With rev-vdW-DF2, we obtain for the decomposition of surface-bound RuO4 to surface-bound RuO3 and O on Ru(0001) with 5.9 coadsorbed CO per nm² (surface cell area 1.02 nm²) an E_ZPE(TS) − E_ZPE(IS) of -0.02 eV.